First-principles data

Crystal & Space group & Method & 5d-projected electron count per Hf site in the occupied bands & Barycentre of the filled part of the Hf 5d band referenced to the Fermi energy [eV] & 3d-projected electron count per Ni site in the occupied bands & Barycentre of the filled part of the Ni 3d band referenced to the Fermi energy [eV] & 3p-projected electron count per P site in the occupied bands & Barycentre of the filled part of the P 3p band referenced to the Fermi energy [eV] \\
\hline
orthorhombic Hf$_2$Ni$_3$P$_3$ & Pnma, orthorhombic & r²SCAN & 3.2 & -3.67 & 8.8 & -2.66 & 3.8 & -5.08 \\